compound; symmetry; system; theory; remark; result
zinc-blende GaAs; F-43m; molybdenum at an interstitial site (Mo(i)); r2SCAN with HSE06 band edges; -; "unpaired electrons (charge +2) 2; unpaired electrons (charge +1) 1; unpaired electrons (charge 0) 0.00"
YAB (YAl3(BO3)4); -; boron vacancy (V(B)), at (0.56, 0, 0.5) on a 9e lattice site; r2SCAN with HSE06 band edges; further charges may be stable; "unpaired electrons (charge +2) 1; unpaired electrons (charge +1) 0.00; unpaired electrons (charge -1) 0.00; unpaired electrons (charge -2) 1; unpaired electrons (charge -3) 0.00"
PbAs2O6; P-31m; Tl on Pb's site; r2SCAN with HSE06 band edges; -; "unpaired electrons (charge +1) 0.00; unpaired electrons (charge 0) 1; unpaired electrons (charge -1) 0.00"
cadmium zinc selenide CdZnSe2; Cm; zinc-site vanadium, site 2a: 0.49 0 0.48; r2SCAN+rVV10 with HSE06 band edges; -; "unpaired electrons (charge +1) 2; unpaired electrons (charge 0) 3"
yttrium tungsten nitride YWN3; C2/c; yttrium-site magnesium (Mg(Y)), at (0, 0.09, 0.25) on a 4e lattice site; r2SCAN with HSE06 band edges; further charges may be stable; "unpaired electrons (charge +1) 0.00; unpaired electrons (charge 0) 1; unpaired electrons (charge -1) 0.00"
Ga4SnSb2Se; I-42m; Sb vacancy; r2SCAN+rVV10 with HSE06 band edges; -; "unpaired electrons (charge -1) 0.00; unpaired electrons (charge -2) 1; unpaired electrons (charge -3) 0.00"
AgAsTeO6; P-31c; As vacancy; r2SCAN with HSE06 band edges; further charges may be stable; "unpaired electrons (charge 0) 5; unpaired electrons (charge -1) 4"
Cd2TeSe; I-42d; cadmium vacancy (V(Cd)); r2SCAN+rVV10 with HSE06 band edges; -; "unpaired electrons (charge +2) 0.00; unpaired electrons (charge 0) 0.00; unpaired electrons (charge -1) 1; unpaired electrons (charge -2) 0.00"